Calculated properties

Within r2SCAN, Ba2Zn4Ga3Sn in P-4m2 is found to have a Ba 5d contribution to N(EF) in states per eV per Ba atom of 0.56, a Zn 3d contribution to N(EF) in states per eV per Zn atom of 0.014, a Ga 4s contribution to N(EF) in states per eV per Ga atom of 0.053, a Ga 4p contribution to N(EF) in states per eV per Ga atom of 0.59, a Sn 5s contribution to N(EF) in states per eV per Sn atom of 0.052 and a Sn 5p contribution to N(EF) in states per eV per Sn atom of 0.44.
Ca₂Ni₃PtGe₄ in P4̄m2, No. 115 was studied in r2SCAN, where its Ca 3d contribution to N(EF) in states per eV per Ca atom equals 0.31, its Ni 3d contribution to N(EF) in states per eV per Ni atom equals 0.48, its Pt 5d contribution to N(EF) in states per eV per Pt atom equals 0.37, its Ge 4s contribution to N(EF) in states per eV per Ge atom equals 0.025 and its Ge 4p contribution to N(EF) in states per eV per Ge atom equals 0.37.
MgRhSi in P4/nmm, No. 129 was studied in r2SCAN, where its Rh 4d contribution to N(EF) in states per eV per Rh atom equals 0.43 and its Si 3p contribution to N(EF) in states per eV per Si atom equals 0.43.
La₆Sb₂PTe₃ in C2/m, No. 12 was studied in r²SCAN+rVV10, where its Te 5p contribution to N(EF) in states per eV per Te atom equals 0.064.
Mg₂In in Immm, No. 71 was studied in r2SCAN, where its In 5s contribution to N(EF) in states per eV per In atom equals 0.089 and its In 5p contribution to N(EF) in states per eV per In atom equals 0.35.
CrRh₄CuGa₂ in P4/mmm, No. 123 was studied in r2SCAN, where its Cr 3d contribution to N(EF) in states per eV per Cr atom equals 0.54, its Rh 4d contribution to N(EF) in states per eV per Rh atom equals 0.50, its Cu 3d contribution to N(EF) in states per eV per Cu atom equals 0.22, its Ga 4s contribution to N(EF) in states per eV per Ga atom equals 0.019 and its Ga 4p contribution to N(EF) in states per eV per Ga atom equals 0.066.
Sr2YPt9 in R-3m was studied in r2SCAN, where its Sr 4d contribution to N(EF) in states per eV per Sr atom equals 0.17, its Y 4d contribution to N(EF) in states per eV per Y atom equals 0.31 and its Pt 5d contribution to N(EF) in states per eV per Pt atom equals 0.61.
Within r2SCAN, HfTa₂Sb in Cmcm, No. 63 is found to have a Hf 5d contribution to N(EF) in states per eV per Hf atom of 0.65, a Ta 5d contribution to N(EF) in states per eV per Ta atom of 0.49, a Sb 5s contribution to N(EF) in states per eV per Sb atom of 0.012 and a Sb 5p contribution to N(EF) in states per eV per Sb atom of 0.10.